Q: What does r2SCAN meta-GGA give for Ti₂Mn₂Co₂GeSi in #115?
A: The energy above hull is 147 meV/atom, the cohesive energy is 4.66 eV/atom and the density is 7.52 g/cm³.

Task: estimate the r2SCAN meta-GGA result for CoRh₂Pt in #123.
Answer: magnetisation 0.73 T and spin polarisation at Fermi level -23 %

Task: estimate the r2SCAN meta-GGA result for ZrWIr6 in P-6m2.
Answer: states at the Fermi level per eV per atom of its element (Zr 4d) 0.11, states at the Fermi level per eV per atom of its element (W 5d) 0.26 and states at the Fermi level per eV per atom of its element (Ir 5d) 0.39

Q: What does r²SCAN+rVV10 shifted to the HSE06 gap give for Rb₂CeSe₃ in #12?
A: The refractive index at long wavelengths is 2.36, the electronic permittivity is 5.57, the refractive index at 589 nm is 3.45, the birefringence at long wavelengths is 0.195, the birefringence at 589 nm is 1.042 and the onset of direct absorption at 1 per μm is 2.04 eV.

Q: What does r²SCAN+rVV10 give for CoNbSe₄ in #31?
A: The nearest neighbours (Co–Se) is 2.37 Å and the nearest neighbours (Nb–Se) is 2.44 Å.

Q: What does r2SCAN meta-GGA give for Ca₂GeB₂O₇ in #113?
A: The field gradient Vzz (Ca) is -2.33 ×10²¹ V/m², the field gradient's asymmetry (Ca) is 0.57, the quadrupole coupling size (Ca) is 2.30 MHz, the highest NQR line (Ca) is 0.476 MHz, the field gradient Vzz (Ge) is 5.36 ×10²¹ V/m² and the field gradient's asymmetry (Ge) is 0.00.

Task: estimate the r2SCAN meta-GGA result for Hf₄IrPt₃ in #25.
Answer: resistivity times mean free path along worst axis 18.2 ×10⁻¹⁶ Ω m²

Q: What does r2SCAN meta-GGA give for LiMoS₂ in #2?
A: The shear modulus is 56.6 GPa, the Young's modulus is 139 GPa, the Poisson ratio is 0.23, the density is 4.50 g/cm³, the hydrostatic bulk modulus is 83.0 GPa and the universal anisotropy index is 0.58.

Task: estimate the r2SCAN meta-GGA result for AuSb in #225.
Answer: nearest neighbours (Au–Sb) 2.85 Å

Q: What does r²SCAN shifted to the HSE06 gap give for MgScAlS4 in Imma?
A: The refractive index at 589 nm (along a) is 2.50, the refractive index at 589 nm (along b) is 2.52 and the refractive index at 589 nm (along c) is 2.50.

Q: What does r2SCAN meta-GGA give for CaPtAg in Cmcm?
A: The interband ε2 (3 eV) is 9.2 and the interband ε2 (5 eV) is 4.7.

Q: What does r²SCAN+rVV10 give for Rb₃PmTb₂Se₆ in #12?
A: The volume is 30.8 Å³ per atom.

Q: What does r²SCAN+U give for Cu₃MoO₅(SO₄) in #62?
A: The volume is 12.2 Å³ per atom.

Task: estimate the r2SCAN meta-GGA result for BaSr₃Ca₈ in #8.
Answer: electrons per atom (filled shells, Ba 5p) 6.0 and band centre from the Fermi level (filled shells, Ba 5p) -14.46 eV

Q: What does HSE06 hybrid DFT give for Fr₄O₅Te in #79?
A: The calculated least direct gap is 3.11 eV, the calculated band gap with spin-orbit coupling is 3.10 eV and the calculated least direct gap with spin-orbit coupling is 3.10 eV.

Q: What does r2SCAN meta-GGA give for Ag₂ZnP₂O₇ (silver zinc diphosphate) in #136?
A: The energy above hull is 19 meV/atom, the cohesive energy is 4.58 eV/atom and the density is 4.81 g/cm³.

Q: What does r2SCAN meta-GGA give for CoRu5Ir6 in Immm?
A: The states at the Fermi level is 0.88 per eV per atom.

Q: What does r²SCAN+U give for Pb₃Cr₂(PO₄)₄ in #14?
A: The largest spin moment within a sphere is 2.43 μB, the mean spin splitting in the top 1 eV of filled states is 0.013 eV, the mean spin splitting in the bottom 1 eV of empty states is 0.019 eV and the best other order less best altermagnet is 0.0 meV per magnetic atom.

Task: estimate the r2SCAN meta-GGA result for Sc2FeB6 in Pbam.
Answer: resistivity times mean free path along worst axis 63.1 ×10⁻¹⁶ Ω m²

Q: What does r2SCAN meta-GGA give for Mg₂Ga₃Al₃ in #47?
A: The electrons per atom (filled shells, Ga 4s) is 1.3, the band centre from the Fermi level (filled shells, Ga 4s) is -5.95 eV, the electrons per atom (filled shells, Ga 4p) is 2.4, the band centre from the Fermi level (filled shells, Ga 4p) is -3.79 eV, the electrons per atom (filled shells, Al 3p) is 2.2 and the band centre from the Fermi level (filled shells, Al 3p) is -4.14 eV.

Task: estimate the r2SCAN meta-GGA result for La₂YGaO in #123.
Answer: mean interband ε2 from 800 to 2500 nm 28

Q: What does r2SCAN meta-GGA give for Hf₄Ir₇Si₆ in #229?
A: The electrons per atom (filled shells, Hf 5d) is 3.1, the band centre from the Fermi level (filled shells, Hf 5d) is -4.27 eV, the electrons per atom (filled shells, Ir 5d) is 8.0, the band centre from the Fermi level (filled shells, Ir 5d) is -4.40 eV, the electrons per atom (filled shells, Si 3p) is 2.9 and the band centre from the Fermi level (filled shells, Si 3p) is -5.21 eV.

Task: estimate the r2SCAN meta-GGA result for SrV₂O₆ (strontium metavanadate) in #15.
Answer: distance to the next valence band 0.00 eV

Q: What does r2SCAN meta-GGA give for La₂Ir₂Al₃ in #12?
A: The permittivity at 633 nm (ε1) is -1.4 and the permittivity at 633 nm (ε2) is 15.

Task: estimate the r²SCAN+rVV10 result for Ca4PtBiO in I4mm.
Answer: electrons per atom (filled shells, O 2p) 5.4 and band centre from the Fermi level (filled shells, O 2p) -4.47 eV

Q: What does r2SCAN meta-GGA give for La₂Cu₂Ga in #71?
A: The interband ε2 (3 eV) is 7.2 and the interband ε2 (5 eV) is 7.0.

Task: estimate the r2SCAN meta-GGA result for NbV₄In in #216.
Answer: volume 15.4 Å³ per atom

Q: What does r2SCAN meta-GGA give for Fe₂RhPd in #123 (remark: metallic, and in good metals electrons carry most of the heat)?
A: The bulk over shear modulus is 2.98, the longitudinal sound speed is 5.32 km/s, the transverse sound speed is 2.56 km/s, the mean sound speed is 2.88 km/s, the Debye temperature is 359 K and the minimum lattice thermal conductivity is 1.0 W/(m K).

Q: What does r2SCAN meta-GGA give for DyRuAsO in P4/nmm?
A: The permittivity at 633 nm (ε1) is 17 and the permittivity at 633 nm (ε2) is 13.

Task: estimate the r2SCAN meta-GGA result for TiPd₄Zn₅ in #123.
Answer: nearest neighbours (Pd–Zn) 2.61 Å and nearest neighbours (Ti–Zn) 2.75 Å

Task: estimate the r2SCAN meta-GGA result for La₃Pt₄Sn₄ in #71.
Answer: plasma frequency 3.10 eV, rms Fermi velocity 3.78 ×10⁵ m/s, resistivity times mean free path 22.1 ×10⁻¹⁶ Ω m², lowest plasma frequency 2.52 eV, highest plasma frequency 3.65 eV and resistivity times mean free path along best axis 15.6 ×10⁻¹⁶ Ω m²

Q: What does r²SCAN+rVV10 give for Sr₃AsN in #62?
A: The hole mass (along b) is 0.82 m_e, the hole mass (along a) is 0.90 m_e and the hole mass (along c) is 1.1 m_e.